Simulation summary

## WSe2, sheet
revPBE results
electron affinity: 3.51 eV

## P2Se3 (diphosphorus triselenide), free-standing 2D crystal, uniaxial strain ε_yy = +1%, y in-plane and ⊥ shortest lattice vector
r²SCAN results
electron affinity: 3.57 eV

## Zr2S3Se, sheet, +1.6% biaxial strain in its plane
HSE06 results
electron affinity: 5.50 eV

## HfTiS4, sheet, +1% biaxial strain in its plane
PBEsol results
electron affinity: 5.69 eV

## AuBr (gold(I) bromide), free-standing 2D crystal
RPBE results
electron affinity: 2.99 eV

## BiSbS3, free-standing 2D crystal
PBE results
remark: doubtful
electron affinity: 5.29 eV

## W3S4Se2, free-standing 2D crystal
LDA results
remark: doubtful
electron affinity: 3.55 eV

## ordered GaSe0.5S0.5, free-standing 2D crystal
r²SCAN results
remark: doubtful
electron affinity: 3.49 eV